Pca2₁ ZrO2 with 6.25% Gd on cation sites, compensated by vacancies on 1.56% of O sites, on a (001) polar-phase template at +3% epitaxial strain, in its own energetically favored orientation, one Zr30Gd2O63 quasirandom configuration by r2SCAN+rVV10 → average QTAIM atomic charge of Gd 2.22 e, average QTAIM atomic charge of Zr 2.68 e, average QTAIM atomic charge of O -1.35 e
polar orthorhombic (Pca21) Hf0.5Zr0.5O2 with Gd on 6.25% of the cation sites and compensating vacancies on 1.56% of the O sites, (001) film at 0% biaxial strain, one quasi-random Hf15Zr15Gd2O63 cell by r2SCAN+rVV10 → average QTAIM atomic charge of Gd 2.20 e, average QTAIM atomic charge of Hf 2.73 e, average QTAIM atomic charge of Zr 2.68 e, average QTAIM atomic charge of O -1.36 e